Calculated properties

We ran DFT (r2SCAN) on a Zn atom (bonded to 4 O; 3.31 Å from the defect) at an O vacancy holding one H (charge -1; as H on metal; the missing O was bonded to 2 In, 1 Ga and 1 Zn; nearest metals In at 2.1 Å, Ga at 2.1 Å, Zn at 2.2 Å, In at 2.3 Å and Zn at 3.3 Å) in non-crystalline InGaZnO4 (remark: not checked against measurements; a learned potential made the glass; it may ionize in a larger cell; metals trap two of the electrons, and in HSE06 such forms are almost never as stable as charge +1; without the cell's charged background, about 0.2 eV higher per unit of positive charge; with the core hole its sign may differ) and found that its initial-state Zn 1s binding energy relative to the average for zinc in the defect-free film is -0.21 eV and its initial-state Zn 1s core-level binding energy shift relative to the same atom in the defect-free structure is -0.12 eV.
We ran ωB97M-V//ωB97X-D3(BJ) on the reaction FeBr(CO)4(g) + e⁻ → Fe(CO)4⁺(g) + Br(g) + 2e⁻ (remark: not checked against measurements; a ground state's spin is unsure) and found that its thermodynamic energy threshold E_thr at 0 K is 9.65 eV.